DFT results

NiZrGe half-Heusler, valence-band holes by HSE06 + SOC => peak relaxation-time-normalized power factor at room temperature 17 ×10¹⁰ W/(m K² s), peak relaxation-time-normalized power factor at 600 K 43 ×10¹⁰ W/(m K² s), peak relaxation-time-normalized power factor at 900 K 73 ×10¹⁰ W/(m K² s)